First-principles data

| Formula | Space group | System | Functional | Remark | Result |
|---|---|---|---|---|---|
| hydrogenated amorphous silicon, with 10% H (modelled as H12Si108) | - | reaction Si-Si + H2 → Si-H + H-Si of one molecule with one Si-Si bond, at one 2.44 Å bond picked as typical, with the attacked Si bonded to 4 Si, and the leaving Si to 4 Si at angles of 99°, 107° and 132° to the bond | rev-vdW-DF2 on r2SCAN+rVV10 geometries | the same calculation in r2SCAN+rVV10 missed its lab check on reaction energies; a learned potential made the glass; some cells of the glass have a lower form | reaction energy (from the free gas and the empty glass, negative if favourable) 0.78 eV |
| single antimony atom on the (110) face of molybdenum | - | - | r2SCAN+rVV10 | - | distance to the nearest Mo atom (at its lowest site) 2.71 Å; height above the clean surface's outermost atom (at its lowest site) 2.14 Å; Bader charge (at its lowest site) -0.42 e; magnitude of its Hirshfeld spin moment (at its lowest site) 0.00 μB |
| O-site F dopant in a-InGaZnO4 | - | oxygen position formerly bound to one gallium (1.91 Å) and three indium atoms (2.14, 2.26, 2.33 Å) | DD-PBE0 | a learned potential made the glass; not checked against measurements; one site in one model | transition level below conduction band (+1/-1) -0.75 eV |
| gas-phase oxidative addition Ir(EtCp) + NH3 → IrH(EtCp)(NH2) | - | - | CCSD(T)//ωB97X-D3(BJ) | the same calculation in ωB97M-V missed its lab check on activation energies; strong spin-orbit coupling is left out; its basis overbinds saddles with such heavy atoms, so the barrier is probably too low | activation enthalpy at 298 K (from separated reactants, singlet path) -100.7 kJ/mol |
| HfO2 (Pca2₁) doped with Ce at 3.12% of the cation sublattice | - | zero external stress, random alloy modelled by one Hf31CeO64 SQS | LDA | not checked against measurements | Hill bulk modulus 237 GPa; Hill shear modulus 118 GPa |
| gas-phase reaction GeH3(SiH3) → GeH3 + SiH3 | - | - | a collision-limit estimate on ωB97M-V//PBE0-D3(BJ) | not checked against measurements | log10 of an upper bound on the high-pressure rate constant in s⁻¹ (200 °C) -15.5; log10 of an upper bound on the high-pressure rate constant in s⁻¹ (300 °C) -9.7; log10 of an upper bound on the high-pressure rate constant in s⁻¹ (400 °C) -5.7 |
| InN | #186 | Mg substituting for In at the I2 intrinsic stacking fault on (0001), charge state -1 | r²SCAN | not checked against measurements | segregation energy (on the site nearest the fault plane, negative if bound, from the side of the polar fault on which the guest's energy is lower) 0.112 eV; segregation energy (on the lowest site near the fault, negative if bound, from the side of the polar fault on which the guest's energy is lower) 0.020 eV |
| amorphous indium-gallium oxide (1:2 In:Ga) | - | Ga atom (bonded to 6 O at 1.88 to 2.32 Å), pristine structure from quench run 2 | r2SCAN with semicore states | such values missed their lab check; a learned potential made the glass | quadrupole coupling C_Q of ⁷¹Ga 28.2 MHz |
| Li3Al2 | #166 | structure optimized with r2SCAN | PBEsol + Boltzmann transport with a constant relaxation time | the same calculation in r2SCAN missed its lab check on Hall coefficients for a constant mean free path | ordinary weak-field Hall coefficient at 295 K (negative if electron-like) (field along a) 1.73 ×10⁻¹⁰ m³/C; ordinary weak-field Hall coefficient at 295 K (negative if electron-like) (field along c) 4.76 ×10⁻¹⁰ m³/C; ordinary weak-field Hall coefficient at 295 K (negative if electron-like) (averaged over directions) 2.74 ×10⁻¹⁰ m³/C |
| beta-Si3N4 | P63/m | Mg on Si's site next to O on N's site, charge 0, spin 1/2, on the N site with 3 Si at a mean 1.74 Å, about C1 symmetry, nucleus: N with 3 Si at 1.74 to 1.77 Å, 2.85 Å from the atom with the most spin | HSE06 | - | net p spin on the atom (in its PAW sphere) 0.067 electrons |
| hydroxylated monoclinic ZrO2(-111), with 4.5 bridging OH per nm² | - | C atom (bonded to 3 H and O) of intact adsorbed MeOH, coverage 0.75 per nm² | r2SCAN+rVV10 | a bond of the surface opens | bond length C-H 1.09 Å; bond length C-O 1.43 Å; height above the adsorbate-free surface's top heavy atom 1.3 Å |
| fivefold-coordinated site on the α-AlF3 (01-12) surface | - | reaction Al(THF)* + 3 F* → Al vacancy + AlF3(THF)(g) at a top Al atom (originally bonded to 5 F), 1.92 nm² slab cell | rev-vdW-DF2//r2SCAN+rVV10 | not checked against measurements | desorption energy of the etch product 4.96 eV |
| bare Cu(111) | - | reaction HfCl4 → HfCl3* + Cl* at a full inhibitor layer of ethanol (bound by EtOH → C2H5O* + ½ H2; 4.7 per nm²), 1.48 nm² cell | rev-vdW-DF2//r2SCAN+rVV10 | not checked against measurements; includes a rearrangement of the surface; the inhibitors move aside, over an unknown barrier; the top may be a constrained point on the way into the layer | transition-state energy (relative to the separated reactants) 0.18 eV; shift of the transition-state energy by the inhibitor (inhibited less uninhibited surface, each at its best site) 0.82 eV |
| the aqueous cleavage of the Ge-O bond of GeCl3-OGeH3 (a cluster model of GeO2) by F⁻ | - | 3 further explicit waters, etchant at 1 mol/L, associative path | LC-ωPBE-D3(BJ)/SMD//B3LYP-D4 | this method missed its lab check | Gibbs energy of the reactant complex relative to the separated reactants (25 °C) 43.9 kJ/mol; Gibbs energy of the first intermediate relative to the separated reactants (adduct, 25 °C) 4.3 kJ/mol; Gibbs energy of the second transition state relative to the separated reactants (Ge-O forms, 25 °C) 22.8 kJ/mol; Gibbs energy of the second intermediate relative to the separated reactants (adduct, 25 °C) 10.6 kJ/mol; Gibbs energy of the third transition state relative to the separated reactants (3 H transfers, 25 °C) 29.4 kJ/mol; Gibbs energy of the third intermediate relative to the separated reactants (adduct, 25 °C) 5.6 kJ/mol |
| surface reaction ZnF(ads) → Zn(ads) + F(ads) on W(110) | - | - | RPBE//rev-vdW-DF2 | this method puts whole depositions too far uphill | reaction energy (each species adsorbed separately) -0.20 eV |
| non-crystalline CuAl | - | prepared by the melt-quenching technique | PBEsol | a learned potential made the glass | shortest distance from Al to the nearest Al 2.55 Å; shortest distance from Al to the nearest Cu 2.35 Å; shortest distance from Cu to the nearest Cu 2.32 Å |